First-principles data

According to HSE06 on r2SCAN geometries, an In atom (bonded to 5 O; to 6 O without the defect; 2.05 Å from the defect) at an O vacancy (charge 0; the missing O was bonded to 3 In and 1 Zn; nearest metals In at 1.6 Å, Zn at 1.8 Å, In at 2.0 Å, In at 2.9 Å and In at 3.7 Å) in amorphous In-Zn oxide (In:Zn = 2:1) (remark: such values missed their lab check, which had only other elements; a learned potential made the glass; includes a lasting rearrangement of the glass) has a ¹¹⁵In quadrupolar coupling constant C_Q of -129 MHz.
At the HSE06 on r2SCAN geometries level, an In atom (bonded to 5 O; 2.64 Å from the defect) at interstitial H (charge +1; as a hydroxyl; nearest metals Ga at 2.4 Å, In at 2.6 Å, In at 2.7 Å, Zn at 2.8 Å and In at 3.0 Å) in a-In–Ga–Zn–O with cation ratio In:Ga:Zn = 3:1:1 (remark: such values missed their lab check, which had only other elements; a learned potential made the glass) shows a ¹¹⁵In quadrupolar coupling constant C_Q of 292 MHz.
At the LAK on r2SCAN geometries level, an In atom (bonded to 5 O; 3.68 Å from the defect) at an O vacancy (charge +2; the missing O was bonded to 4 In; nearest metals In at 2.2 Å, In at 2.3 Å, In at 2.3 Å, In at 2.5 Å and In at 3.6 Å) in non-crystalline In-Ga oxide of metal composition In:Ga = 2:1 (remark: such values missed their lab check, which had only other elements; a learned potential made the glass; the sign means little, as η is near 1) shows a ¹¹⁵In quadrupolar coupling constant C_Q of -236 MHz.
At the LAK on r2SCAN geometries level, an In atom (bonded to 5 O and 1 H; to 6 O without the defect; 2.06 Å from the defect) at an O vacancy holding one H (charge -1; as H on metal; the missing O was bonded to 1 In and 2 Zn; nearest metals Zn at 1.8 Å, Zn at 2.0 Å, In at 2.1 Å, In at 3.3 Å and Ga at 3.4 Å) in a-In–Ga–Zn–O with cation ratio In:Ga:Zn = 3:1:2 (remark: such values missed their lab check, which had only other elements; a learned potential made the glass; it may ionize in a larger cell; metals trap two of the electrons, and in HSE06 such forms are almost never as stable as charge +1) shows a ¹¹⁵In quadrupolar coupling constant C_Q of -197 MHz.
At the HSE06 on r2SCAN geometries level, an In atom (bonded to 5 O; 2.57 Å from the defect) at interstitial H (charge -1; as a hydroxyl; nearest metals Zn at 2.4 Å, In at 2.6 Å, In at 2.7 Å, In at 3.0 Å and In at 3.3 Å) in a-In–Ga–Zn–O with cation ratio In:Ga:Zn = 4:1:1 (remark: such values missed their lab check, which had only other elements; a learned potential made the glass; metals trap two of the electrons, and in HSE06 such forms are almost never as stable as charge +1; includes a lasting rearrangement of the glass) shows a ¹¹⁵In quadrupolar coupling constant C_Q of -143 MHz.
According to DFT-r2SCAN, an In atom (bonded to 5 O and 1 H; to 5 O without the defect; 2.02 Å from the defect) at an O vacancy with one H 2.4 Å away (charge -1; as H on metal; the missing O was bonded to 1 In and 2 Ga; the metals nearest to the vacant site are Ga at 1.3 Å, In at 1.9 Å, Ga at 2.2 Å, Ga at 3.6 Å and In at 3.6 Å) in non-crystalline In-Ga oxide of metal composition In:Ga = 1:1 (remark: such values missed their lab check, which had only other elements; a learned potential made the glass; metals trap two of the electrons, and in HSE06 such forms are almost never as stable as charge +1) has a ¹¹⁵In quadrupolar coupling constant C_Q of 272 MHz and an asymmetry parameter η of the electric field gradient tensor of 0.18.
At the DFT-r2SCAN level, an In atom (bonded to 4 O; to 5 O without the defect; 2.18 Å from the defect) at an O vacancy (charge 0; the missing O was bonded to 3 In and 1 Ga; nearest metals Ga at 1.5 Å, In at 2.2 Å, In at 2.2 Å, In at 2.8 Å and In at 3.6 Å) in a-In–Ga–Zn–O with cation ratio In:Ga:Zn = 10:1:1 (remark: such values missed their lab check, which had only other elements; a learned potential made the glass; the structure isn't a minimum in HSE06; includes a lasting rearrangement of the glass) shows a ¹¹⁵In quadrupolar coupling constant C_Q of 205 MHz and an asymmetry parameter η of the electric field gradient tensor of 0.57.
At the LAK on r2SCAN geometries level, an In atom (bonded to 7 O at 2.10 to 2.39 Å) in a-In–Ga–Zn–O with cation ratio In:Ga:Zn = 3:2:1 (pristine structure from quench run 6) (remark: such values missed their lab check, which had only other elements; a learned potential made the glass) shows a ¹¹⁵In quadrupolar coupling constant C_Q of 183 MHz.
According to HSE06 on r2SCAN geometries, an In atom (bonded to 5 O; 3.95 Å from the defect) at an O vacancy (charge +2; the missing O was bonded to 3 In; nearest metals In at 2.3 Å, In at 2.4 Å, In at 2.4 Å, In at 3.2 Å and In at 3.5 Å) in non-crystalline In-Zn oxide of metal composition In:Zn = 5:1 (remark: such values missed their lab check, which had only other elements; a learned potential made the glass) has a ¹¹⁵In quadrupolar coupling constant C_Q of -265 MHz.
At the LAK on r2SCAN geometries level, an In atom (bonded to 5 O and 1 H; to 6 O without the defect; 2.03 Å from the defect) at an O vacancy holding one H (charge -1; as H on metal; the missing O was bonded to 3 In and 1 Ga; nearest metals In at 1.9 Å, In at 2.0 Å, Ga at 2.1 Å, In at 2.7 Å and Ga at 3.7 Å) in non-crystalline In-Ga oxide of metal composition In:Ga = 3:1 (remark: such values missed their lab check, which had only other elements; a learned potential made the glass; it may ionize in a larger cell; metals trap two of the electrons, and in HSE06 such forms are almost never as stable as charge +1) shows a ¹¹⁵In quadrupolar coupling constant C_Q of -264 MHz.
According to DFT-r2SCAN, an In atom (with a share of the trapped electrons; neighbours O at 2.18, 2.21, 2.24 and 2.34 Å; nearest metal Zn at 2.72 Å; 3.32 Å from the defect) at interstitial H (charge -1; as a hydroxyl; nearest metals Zn at 2.5 Å, Zn at 2.6 Å, Zn at 2.7 Å, In at 2.9 Å and Zn at 3.2 Å) in non-crystalline In-Zn oxide of metal composition In:Zn = 1:1 (remark: such values missed their lab check, which had only other elements; a learned potential made the glass; it may ionize in a larger cell; metals trap two of the electrons, and in HSE06 such forms are almost never as stable as charge +1) has a ¹¹⁵In quadrupolar coupling constant C_Q of -141 MHz and an asymmetry parameter η of the electric field gradient tensor of 0.85.
According to HSE06 on r2SCAN geometries, an In atom (bonded to 6 O; 3.59 Å from the defect) at an O vacancy holding one H (charge +1; as H on metal; the missing O was bonded to 4 In; nearest metals In at 1.9 Å, In at 2.2 Å, In at 2.2 Å, In at 2.7 Å and In at 3.4 Å) in amorphous-phase In2O3 (remark: such values missed their lab check, which had only other elements; a learned potential made the glass; the sign means little, as η is near 1) has a ¹¹⁵In quadrupolar coupling constant C_Q of 136 MHz.
At the HSE06 on r2SCAN geometries level, an In atom (bonded to 5 O; 3.10 Å from the defect) at an O vacancy holding two H (charge 0; as two H on metals; the missing O was bonded to 1 In and 2 Ga; nearest metals In at 1.9 Å, Ga at 2.0 Å, Ga at 2.5 Å, Ga at 3.2 Å and Ga at 3.6 Å) in amorphous In-Ga-Zn oxide (In:Ga:Zn = 2:3:1) (remark: such values missed their lab check, which had only other elements; a learned potential made the glass; includes a lasting rearrangement of the glass) shows a ¹¹⁵In quadrupolar coupling constant C_Q of 185 MHz.
According to LAK on r2SCAN geometries, an In atom (bonded to 5 O at 2.08 to 2.21 Å) in a-In–Ga–Zn–O with cation ratio In:Ga:Zn = 5:1:3 (pristine structure from quench run 5) (remark: such values missed their lab check, which had only other elements; a learned potential made the glass) has a ¹¹⁵In quadrupolar coupling constant C_Q of 256 MHz.
According to DFT-r2SCAN, an In atom (bonded to 5 O; to 6 O without the defect; 3.90 Å from the defect) at an O vacancy holding one H (charge -1; as H on metal; the missing O was bonded to 1 In, 1 Ga and 1 Zn; nearest metals Ga at 1.8 Å, Zn at 1.9 Å, Zn at 2.5 Å, In at 2.7 Å and Ga at 3.6 Å) in a-In–Ga–Zn–O with cation ratio In:Ga:Zn = 2:1:2 (remark: such values missed their lab check, which had only other elements; a learned potential made the glass; it may ionize in a larger cell; metals trap two of the electrons, and in HSE06 such forms are almost never as stable as charge +1) has a ¹¹⁵In quadrupolar coupling constant C_Q of -182 MHz and an asymmetry parameter η of the electric field gradient tensor of 0.62.